Calculated properties

When tetragonal Cd4SrO5 (I4/m, #87) is calculated with GW (G0W0@r²SCAN), the calculated band gap is 1.33 eV.

When monoclinic strontium orthogermanate (Sr2GeO4) (P2_1/c, #14) is calculated with PBEsol+D3(BJ), the calculated band gap is 3.78 eV.

When orthorhombic TaVC2 (Pmmn, #59) is calculated with TM, the calculated band gap is 0.00 eV.

We ran RS-DDH on Tl3NbO4 (Imm2) (at 2 GPa) and found that its calculated band gap is 3.41 eV.

We ran HSE06+D3 on HgPSeS2 (C2/m) (on the lattice of ZnPSeS2) and found that its calculated band gap is 1.80 eV.

We ran r²SCAN-L on Sr2SeH2 (I4/mmm) and found that its calculated band gap is 2.47 eV.

We ran DD-r²SCANH on orthorhombic silicon disulfide (Ibam, #72) and found that its calculated band gap is 4.82 eV.

When rhombohedral PdPtBr6 (R-3, #148) is calculated with r²SCAN (remark: doubtful: a missing or small moment may come from starting with too little spin, or none), the calculated band gap is 0.00 eV.

When rhombohedral Zn3Al2S5Se (R3, #146) ((0001) plane strained biaxially by -1%) is calculated with LDA, the calculated band gap is 2.17 eV.

We ran BLYP on tetragonal CaCd2GeSi (I4mm, #107) (using the CaAg2GeSi cell parameters) and found that its calculated band gap is 0.00 eV.

When rhombohedral Ba3Sc4O9 (R-3, #148) is calculated with r²SCAN0, the calculated band gap is 6.15 eV.

We ran r²SCAN-L on trigonal BaSr2O3 (P-3m1, #164) and found that its calculated band gap is 2.91 eV.

When tetragonal BaMg2Cu2 (I4/mmm, #139) is calculated with WC, the calculated band gap is 0.00 eV.

When monoclinic CaZrGeO5 (C2/c, #15) ((001) plane strained biaxially by +0.8%) is calculated with DD-RSH-CAM, the calculated band gap is 7.38 eV.

We ran M06-SX on tetragonal RbKCdO2 (I4mm, #107) and found that its calculated band gap is 3.20 eV.

We ran GGA-PBEsol on In2Ga2AlP5 (Imm2) and found that its calculated band gap is 1.13 eV.